Within optB86b-vdW on r²SCAN geometries, antimony diffusion by exchange with a vacancy in iridium dioxide (P42/mnm, #136) (Ir-site substitutional–vacancy pair, vacancy also on the Ir site) (remark: not checked against measurements; a structure wasn't relaxed in its final electronic state; activation energies built on it missed their lab check) is found to have a migration energy for three-dimensional diffusion of 4.75 eV and an E_saddle,max (solute hops) − E_min (solute–vacancy pair) of 3.23 eV. diffusion of the Al self-interstitial along the coincidence interface of RuAl(110) with N-terminated TiN(111) (domain-matched at 13:21 surface unit cells, 11.3° twist, TiN carrying strains of 1.7% and -1.2%) was studied in r2SCAN meta-GGA (remark: this method missed its lab check; an idealized interface), where its ΔE_m ([001]) equals 1.84 eV and its ΔE_m ([1-10]) equals 1.84 eV. Tantalum diffusion by exchange with a vacancy in ruthenium aluminide (Pm-3m, #221) (begun from Ta on an Ru site and an Ru vacancy, lowest pair configuration with Ta relocated to an Al site) was studied in optB86b-vdW on r²SCAN geometries (remark: not checked against measurements; an upper bound; activation energies built on it missed their lab check), where its migration energy for three-dimensional diffusion equals 2.69 eV and its E_saddle,max (solute hops) − E_min (solute–vacancy pair) equals 2.09 eV. Within r2SCAN meta-GGA, the O vacancy diffusing along the (100) twin boundary of m-ZrO2 (charge state +2) (remark: this method missed its lab check; no finite-size charge correction) is found to have a ΔE_m ([010]) of 0.84 eV, a ΔE_m ([001]) of 0.69 eV and a lowest-direction migration energy relative to bulk of -0.01 eV. diffusion of the pair of substitutional Cl and a vacancy on Al sites along the coincidence interface of Al3Sc(111) with Ti-terminated TiN(111) (domain-matched at 1:4 surface unit cells, 0° twist, TiN carrying strains of -3.4% and -3.4%) was studied in r2SCAN meta-GGA (remark: this method missed its lab check; an idealized interface), where its ΔE_m ([10-1]) equals 1.67 eV, its ΔE_m ([-12-1]) equals 1.67 eV, its lowest-direction migration energy relative to bulk equals 0.07 eV and its migration barrier in the easiest direction minus the bulk's, plus the segregation energy equals 0.06 eV. Diffusion of the F_O-V_O complex in rock-salt magnesia (path: the lowest for long-range travel, charge +3) was studied in r2SCAN meta-GGA (remark: the pair may not be bound; not checked against measurements), where its E_mig equals 1.62 eV, its migration volume (positive if pressure raises the barrier) equals 5.9 Å^3, its strain derivative of the migration barrier for biaxial strain in the (001) plane (tensile positive), minimum over orientations equals -90 meV/%, its biaxial strain sensitivity of the activation energy for migration, (001) plane, tension positive, signed maximum over orientations equals -76 meV/%, its lower limit over orientations of the slope of hopping barrier versus tensile strain, uniaxial loading along [110] equals -116 meV/% and its maximum strain derivative of the migration barrier over orientations, uniaxial stress along [110] (tensile strain positive) equals 45 meV/%. Molybdenum diffusion by exchange with a vacancy in zirconium monocarbide (Fm-3m, #225) (Zr-site substitutional–vacancy pair, vacancy also on the Zr site) was studied in optB86b-vdW on r²SCAN geometries (remark: not checked against measurements; a lower path may be missing; activation energies built on it missed their lab check), where its migration energy for three-dimensional diffusion equals 5.68 eV and its E_saddle,max (solute hops) − E_min (solute–vacancy pair) equals 5.68 eV. diffusion of the interstitial C along the coincidence interface of Al3Sc(111) with Ru(0001) (matched at 3:13 surface cells, rotated by 16.1°, Ru strained by 2.7% and 2.7%) was studied in RPBE (remark: the same calculation in r2SCAN missed its lab check; an idealized interface), where its ΔE_m ([10-1]) equals 1.41 eV, its ΔE_m ([-12-1]) equals 1.41 eV, its lowest-direction migration energy relative to bulk equals -0.34 eV and its migration barrier in the easiest direction minus the bulk's, plus the segregation energy equals -0.89 eV. Within RPBE on r²SCAN geometries, molybdenum diffusion by exchange with a vacancy in Ta2AlC (P63/mmc, #194) (Al-site substitutional–vacancy pair, vacancy also on the Al site) (remark: not checked against measurements; activation energies built on it missed their lab check) is found to have a migration energy in the (001) plane of 1.26 eV and an E_saddle,max (solute hops) − E_min (solute–vacancy pair) of 1.26 eV. diffusion of the interstitial O along the coincidence interface of Al-terminated θ-CuAl2(001) with O-terminated α-quartz SiO2(0001) (domain-matched at 3:5 surface unit cells, 15° twist, SiO2 carrying strains of 3.5% and -0.4%) was studied in DFT (PBEsol) (remark: the same calculation in r2SCAN missed its lab check; an idealized interface), where its ΔE_m ([010]) equals 2.08 eV, its ΔE_m ([-100]) equals 2.08 eV, its lowest-direction migration energy relative to bulk equals 0.89 eV and its migration barrier in the easiest direction minus the bulk's, plus the segregation energy equals -0.11 eV. Within optB86b-vdW on r²SCAN geometries, iridium diffusion by exchange with a vacancy in tantalum mononitride (P-6m2, #187) (Ta-site substitutional–vacancy pair, vacancy also on the Ta site) (remark: not checked against measurements; activation energies built on it missed their lab check) is found to have a migration energy in the (001) plane of 4.11 eV, an upper bound on the 3D migration barrier of 4.73 eV and an E_saddle,max (solute hops) − E_min (solute–vacancy pair) of 3.57 eV. diffusion of the interstitial H along the coincidence interface of Si-terminated NiSi2(111) with Ta-terminated WC-type TaN(0001) (matched at 7:12 surface cells, rotated by 10.9°, TaN strained by -1% and -1%) was studied in DFT (PBEsol) (remark: the same calculation in r2SCAN missed its lab check; an idealized interface), where its ΔE_m ([-101]) equals 1.11 eV, its ΔE_m ([1-21]) equals 1.11 eV, its lowest-direction migration energy relative to bulk equals 0.70 eV and its migration barrier in the easiest direction minus the bulk's, plus the segregation energy equals -0.96 eV. W migration by the interstitial mechanism in Mo3Si (Pm-3n) was studied in optB86b-vdW on r²SCAN geometries (remark: not checked against measurements), where its migration energy for three-dimensional diffusion equals 1.53 eV, its dissolution energy of W at the rate-limiting saddle point (reference: bulk tungsten) equals 8.87 eV, its ΔE (true interstitial − most stable form, on a host atom's site) equals 0.81 eV and its interstitial migration energy E_m along a path that never takes a substitutional site equals 1.05 eV. Yttrium diffusion by exchange with a vacancy in tantalum diboride (P6/mmm, #191) (Ta-site substitutional–vacancy pair, vacancy also on the Ta site) was studied in r2SCAN meta-GGA (remark: not checked against measurements; the ideal crystal is unstable in this method; activation energies built on it missed their lab check), where its migration energy in the (001) plane equals 6.23 eV, its upper bound on the 3D migration barrier equals 10.26 eV and its E_saddle,max (solute hops) − E_min (solute–vacancy pair) equals 5.68 eV. Within RPBE+D4, diffusion of the pair of substitutional S and a vacancy on Si sites along the coincidence interface of tetragonal MoSi2(110) with two sheets of graphene (surface cell ratio 4:13, relative rotation 13.9°, residual graphene strain 2.1% / 1.8%) (remark: the same calculation in r2SCAN missed its lab check; an idealized interface) is found to have a ΔE_m ([-111]) of 0.82 eV, a migration energy in the plane, orthogonal to [-111] of 0.82 eV and a lowest-direction migration energy relative to bulk of -0.41 eV. Rhodium diffusion by exchange with a vacancy in nickel monosilicide (Pnma, #62) (starting pair Rh_Si–V_Si, lowest pair with Rh at Ni's site, cell axes with b < a < c) was studied in RPBE on r²SCAN geometries (remark: not checked against measurements; an upper bound; activation energies built on it missed their lab check), where its migration barrier E_m (∥ [010]) equals 1.26 eV, its upper bound on the 3D migration barrier equals 1.56 eV and its E_saddle,max (solute hops) − E_min (solute–vacancy pair) equals 1.11 eV.